Within HSE06 + SOC, the junction between In0.375Ga0.625As and In0.1875Al0.1875Ga0.625As (substrate: In0.25Al0.75As(001)) is found to have a conduction band discontinuity ΔEc (positive if higher in In0.1875Al0.1875Ga0.625As) of 0.323 eV, a valence band discontinuity ΔEv (positive if higher in In0.375Ga0.625As) of 0.124 eV, a theoretical band gap Eg of In0.375Ga0.625As of 0.764 eV and a theoretical band gap Eg of In0.1875Al0.1875Ga0.625As of 1.21 eV.
Within r²SCAN+rVV10 with HSE06 band edges, the RbHoO2(10-11)/MgGeP2(110) heterojunction (remark: 4f levels left out) is found to have a valence band discontinuity ΔEv (positive if higher in RbHoO2) of -2.57 eV and a conduction band discontinuity ΔEc (positive if higher in RbHoO2) of 0.411 eV.
Ni(111)/ThS2(001) was studied in r²SCAN+rVV10 (remark: this method failed a lab check: work of separation), where its work of separation W_sep equals 1.97 J/m².
Within r²SCAN+rVV10, Cu(110)/PtO2(010) (remark: this method failed a lab check: work of separation) is found to have a work of separation W_sep of 3.23 J/m².
Within r²SCAN+rVV10, K3Sb(0001)/Cu2O(111) is found to have a work of separation W_sep of 1.17 J/m², a minimum distance across the interface d_min of 2.49 Å and an interfacial dipole energy of -3.03 eV.
Within r²SCAN+rVV10 with HSE06 band edges, a hexagonal YSi2(11-20) contact on SiO2(001) [I-42d] (remark: this method failed a lab check: a barrier's change between two metals on one substrate) is found to have an n-type barrier height of 2.68 eV and a p-type barrier height of 5.15 eV.
Within r²SCAN+rVV10 with HSE06 band edges, CaFI/SiH bilayer (remark: this method failed a lab check: barrier for holes) is found to have a valence band discontinuity ΔEv (positive if higher in SiH) of 1.47 eV.
the Cs2PtCl6(110)/InP(110) heterojunction was studied in r²SCAN+rVV10 with HSE06 band edges, where its valence band discontinuity ΔEv (positive if higher in Cs2PtCl6) equals -1.69 eV and its conduction band discontinuity ΔEc (positive if higher in Cs2PtCl6) equals 0.0822 eV.
Within r²SCAN+rVV10, I4/mmm HfH2(101) on Fdd2 Ag2O3(010) (remark: this method failed a lab check: work of separation) is found to have a work of separation W_sep of 10.2 J/m².
Within HSE06 + SOC, Si0.625Ge0.375/Si on Si(001) is found to have a conduction band discontinuity ΔEc (positive if higher in Si) of -0.125 eV, a valence band discontinuity ΔEv (positive if higher in Si0.625Ge0.375) of 0.392 eV, a theoretical band gap Eg of Si0.625Ge0.375 of 0.856 eV and a theoretical band gap Eg of Si of 1.12 eV.
an ErMg(100) contact on Cu2HgSiS4(010) was studied in r²SCAN+rVV10 with HSE06 band edges (remark: this method failed a lab check: a barrier's change between two metals on one substrate; 4f levels left out), where its n-type barrier height equals 0.549 eV and its p-type barrier height equals 1.09 eV.
Sr on InGaAs2(110) was studied in r2SCAN meta-GGA, where its interfacial energy equals -2.39 J/m².
I-42m NiSi3P4(100) on P21/c TaON(100) was studied in r²SCAN+rVV10, where its work of separation W_sep equals 0.709 J/m², its minimum distance across the interface d_min equals 1.80 Å and its interfacial dipole energy equals -0.770 eV.
SnSe2/WSeTe bilayer was studied in r²SCAN+rVV10 with HSE06 band edges (remark: unreliable, as it has next to no gap; this method failed a lab check: barrier for holes), where its valence band discontinuity ΔEv (positive if higher in WSeTe) equals 1.48 eV.
Within r²SCAN+rVV10, WSSe monolayer (S side down) in contact with Td-MoTe2 is found to have a Wad (unrelaxed) of 0.271 J/m², an interface distance d of 3.43 Å, a contact work function of 4.64 eV and a ΔE_vac on adding the sheet of -0.596 eV.
the Ge(001)–SrGe interface was studied in r2SCAN meta-GGA, where its interfacial energy equals 0.326 J/m².
Within r²SCAN+rVV10, PtTeS/BiOI bilayer is found to have an areal binding energy of 13.3 meV Å⁻², an interlayer separation of 3.48 Å and an interface dipole potential step of 0.218 eV.
Within a dielectric-dependent hybrid + SOC, the junction between CaHf0.5Ge0.5O3 and CaHf0.25Ge0.75O3 (substrate: LSAT(001)) (remark: this method failed a lab check: barrier for electrons) is found to have a conduction band discontinuity ΔEc (positive if higher in CaHf0.25Ge0.75O3) of -1.39 eV.
InS(101)/ZnGa2O4(111) was studied in r²SCAN+rVV10, where its work of separation W_sep equals 2.17 J/m², its minimum distance across the interface d_min equals 2.15 Å and its interfacial dipole energy equals 1.39 eV.
α-quartz-type gallium(III) arsenate was studied in r2SCAN meta-GGA, where its bulk modulus equals 38 GPa.
Cr(110)/As2Te3(001) was studied in r²SCAN+rVV10 (remark: this method failed a lab check: work of separation), where its work of separation W_sep equals 2.39 J/m².
Within HSE06 with spin-orbit coupling where it matters, at 300 K, ordered BeGeAs0.5P1.5 (space group C2) (carriers: holes) is found to have a m*_DOS,h (HSE06) of 0.44 m₀.
Within r²SCAN+rVV10, Al(100)/BiCuS2(001) is found to have a minimum distance across the interface d_min of 2.38 Å and an interfacial dipole energy of -0.547 eV.
Within r²SCAN+rVV10 with HSE06 band edges, a ScNi2(100) contact on trigonal La2O3(0001) (remark: this method failed a lab check: a barrier's change between two metals on one substrate) is found to have an n-type barrier height of 1.32 eV and a p-type barrier height of 3.95 eV.